DFT results

Q: What does r2SCAN give for Sn4Po3Te in #221?
A: The formation energy is -0.2 eV per atom.